Calculated properties

formula  space group  system  functional  remark  surface energy [J/m²]
Sc4IrCu2Zn  R-3m  (10-10) surface, 5.3 Å film  HSE  doubtful: it includes the strain energy of another functional's geometry  1.61
FrPbSb (010) surface  C2/m  film thickness 9.2 Å  SG4  doubtful: it includes the strain energy of another functional's geometry  0.29
V3Zn2N (001) surface  P4132  film thickness 8.1 Å  r²SCAN  -  2.88
SrMg2PtGe (100) surface  I4mm  film thickness 4.4 Å  r²SCAN+SOC  doubtful: it includes the strain energy of another functional's geometry  0.96
RuBiAs (010) surface  P21/c  film thickness 9.7 Å  r²SCAN+SOC  doubtful: it includes the strain energy of another functional's geometry  0.89
TiTaNbRu3  P4mm  (110) surface, 4.3 Å film  GGA-PBEsol  -  2.48
LiSrP (11-20) surface  P-6m2  film thickness 8.5 Å  r²SCAN  -  0.89
Bi3Se3O  P63/m  (0001) surface, 12.1 Å film  SevenNet-0 (machine-learned potential)  -  0.04
Ba2ZnIn  Fm-3m  (110) surface, 11.6 Å film  r²SCAN+SOC  -  0.45
CsRbHOCl (010) surface  Cm  film thickness 12.9 Å  r²SCAN  -  0.36
PtPd5 (11-20) surface  P-6m2  film thickness 4.1 Å  r²SCAN  -  1.84
ordered LaSe0.8S0.2 (100) surface  I4/mmm  film thickness 4.2 Å  HSE  doubtful: it includes the strain energy of another functional's geometry  0.93
ordered Cs0.5K0.5C (010) surface  Pnma  film thickness 11.7 Å  HSE  -  0.25
Ti5O2 (001) surface  C2/c  film thickness 8.0 Å  r²SCAN+rVV10  doubtful: it includes the strain energy of another functional's geometry  2.46
Fe5Rh (100) surface  C2/m  film thickness 12.9 Å  HSE  doubtful: it includes the strain energy of another functional's geometry  2.00
ordered Mg0.5Zn0.5O (001) surface  I41/amd  film thickness 4.3 Å  rigid-ion Morse (force field)  -  1.05
SrCuNiP2 (100) surface  I-4m2  film thickness 6.0 Å  HSE  doubtful: it includes the strain energy of another functional's geometry  1.09
hafnium(IV) nitride (11-20) surface  R-3m  film thickness 8.5 Å  GGA-PBEsol  -  2.36
Zr4GeC2S (11-20) surface  P-6m2  film thickness 5.0 Å  r²SCAN  -  2.14
ordered Zr0.6Ti0.4N (010) surface  Immm  film thickness 6.7 Å  r²SCAN+D3(BJ)+SOC  -  1.86
NaCuF3  Pnma  (001) surface, 8.1 Å film  r²SCAN  doubtful: the cells may differ in a second way, such as a distortion that only some of them made, so their differences needn't come from the stated change  0.41
Cd2SnGeAs4  I-42m  (100) surface, 11.8 Å film  r²SCAN+D3(BJ)-ATM  doubtful: it includes the strain energy of another functional's geometry  0.77
Ni7Al  I4/mmm  (100) surface, 8.7 Å film  HSE  doubtful: it includes the strain energy of another functional's geometry  1.83
Au2Cu3InSn6 (11-20) surface  R-3  film thickness 3.7 Å  HSE  doubtful: it includes the strain energy of another functional's geometry  0.50